Formula  Symmetry  Theory  Calculated band gap [eV]
BGaP2  P-4m2  HSE06  1.12
ClNa3O4Te  P-43m  WC  3.03